With MACE-MPA-0 (machine-learned potential), we obtain for Ba2CuFeO3S (space group P4/nmm) (-3.6% biaxial strain in the (100) plane) a ΔE vs. the undeformed cell of 19.00 meV per atom and a mean in-plane stress (negative in compression) of -5.264 GPa. Calculations on CSi7 (space group P-4m2) (ε_[110] = -1.5%, uniaxial) with MACE-MPA-0 (machine-learned potential) yield a ΔE vs. the undeformed cell of 0.803 meV per atom and an axial stress under uniaxial loading (tensile positive) of -0.958 GPa. Calculations on SiGe (space group P-6m2) ((10-10) in-plane biaxial strain of -1.5%) with GFN1-xTB (tight binding) yield a ΔE vs. the undeformed cell of 4.880 meV per atom and a mean in-plane stress (negative in compression) of -2.216 GPa. With DFT-PBEsol, we obtain for Sb2InSn (space group P4/mmm) ((001) in-plane biaxial strain of -3%) (remark: doubtful) a ΔE vs. the undeformed cell of 28.38 meV per atom. Calculations on Ga4BPAs4 (space group Imm2) (+2% biaxial strain in the (100) plane) with GFN1-xTB (tight binding) yield a ΔE vs. the undeformed cell of 7.436 meV per atom and a mean in-plane stress (negative in compression) of 2.714 GPa. With MACE-MPA-0 (machine-learned potential), we obtain for Ba5As3 (space group P6_3/mcm) (+4.5% equibiaxial strain in (0001), other strain components zero) a ΔE vs. the undeformed cell of 34.97 meV per atom and a mean in-plane stress (negative in compression) of 2.927 GPa. Calculations on NiPtTe10 (space group C2/m) (-1% biaxial strain in the (001) plane) with SevenNet-l3i5 (machine-learned potential) yield a ΔE vs. the undeformed cell of 0.806 meV per atom and a mean in-plane stress (negative in compression) of -0.438 GPa. Calculations on FeNb2S6 (space group Cm) (ε_[010] = +0.8%, uniaxial) with r2SCAN+D3(BJ) yield a ΔE vs. the undeformed cell of 0.539 meV per atom and an axial stress under uniaxial loading (tensile positive) of 1.182 GPa. Calculations on Ti6MoFe (space group I4/mmm) (ε_[001] = +1.5%, uniaxial) with PET-OMat-S (machine-learned potential) yield a ΔE vs. the undeformed cell of 1.464 meV per atom and an axial stress under uniaxial loading (tensile positive) of 1.960 GPa. Calculations on anatase TiO2 (+0.75% [001]/[110] shear strain) with Buckingham (force field) yield a ΔE vs. the undeformed cell of 0.057 meV per atom and a shear stress σ_s of 0.250 GPa. Calculations on L12-ordered CoPt3 (ε_[110] = -0.75%, uniaxial) with MACE-MPA-0 (machine-learned potential) yield a ΔE vs. the undeformed cell of 0.722 meV per atom and an axial stress under uniaxial loading (tensile positive) of -2.139 GPa. With GFN1-xTB (tight binding), we obtain for rock-salt InP (under uniaxial strain of +2.4% in the [110] direction, other dimensions fixed) a ΔE vs. the undeformed cell of 5.270 meV per atom and an axial stress under uniaxial loading (tensile positive) of 3.447 GPa. With MACE-MPA-0 (machine-learned potential), we obtain for CoAuCuBi3 (space group P-3m1) (-0.8% biaxial strain in the (11-20) plane) a ΔE vs. the undeformed cell of 0.876 meV per atom and a mean in-plane stress (negative in compression) of -0.790 GPa. Calculations on Sc3CoRh2Pt6 (space group C2/m) ((001) in-plane biaxial strain of -1.2%) with PET-OMat-S (machine-learned potential) yield a ΔE vs. the undeformed cell of 5.432 meV per atom and a mean in-plane stress (negative in compression) of -4.815 GPa. With PET-OMat-S (machine-learned potential), we obtain for ScVIr6 (space group P4/mmm) (+0.75% shear strain between [100] and [001]) a ΔE vs. the undeformed cell of 0.553 meV per atom and a shear stress σ_s of 1.593 GPa. Calculations on stannite Cu2ZnGeSe4 (space group I-42m) ((110) in-plane biaxial strain of +0.75%) with DFT-PBEsol yield a ΔE vs. the undeformed cell of 0.874 meV per atom and a mean in-plane stress (negative in compression) of 0.880 GPa.